With PBEsol, we obtain for a (001) film of Sc3Se (about 8 Å thick, with Al for the outermost Sc) a density of electronic states g(E) within roughly 0.2 eV on either side of the Fermi level of 0.737 states/eV per atom. Calculations on HfZr2N in Immm, No. 71 with PBEsol yield a density of electronic states g(E) within roughly 0.2 eV on either side of the Fermi level of 0.577 states/eV per atom and a Fermi-surface average of vF of 3.698 10⁵ m/s. With PBEsol, we obtain for Y5RhPd4(110) surface in P4/mmm, No. 123 (7.3 Å film) a density of electronic states g(E) within roughly 0.2 eV on either side of the Fermi level of 0.631 states/eV per atom. With r2SCAN+SOC, we obtain for Rh3CuZn2(010) surface in Cmmm, No. 65 (18.9 Å film) a density of electronic states g(E) within roughly 0.2 eV on either side of the Fermi level of 1.108 states/eV per atom. Calculations on MgLa2NbO6 in R-3, No. 148 with SG4 yield a density of electronic states g(E) within roughly 0.2 eV on either side of the Fermi level of 0.494 states/eV per atom. With LDA, we obtain for Co4Ni5 in I4/mmm, No. 139 a density of electronic states g(E) within roughly 0.2 eV on either side of the Fermi level of 1.045 states/eV per atom, a spin polarisation in the vicinity of the Fermi level of -68.66 % and a maximum spin magnetic moment on a single atom of 1.599 Bohr magnetons. Calculations on the (11-20) surface of AuIn2Sn2Sb in R-3m (10.7 Å film) with WC (remark: doubtful) yield a density of electronic states g(E) within roughly 0.2 eV on either side of the Fermi level of 0.540 states/eV per atom. Calculations on PuRh3 in Pm-3m with rev-vdW-DF2 yield a density of electronic states g(E) within roughly 0.2 eV on either side of the Fermi level of 4.249 states/eV per atom and a Fermi-surface average of vF of 1.037 10⁵ m/s.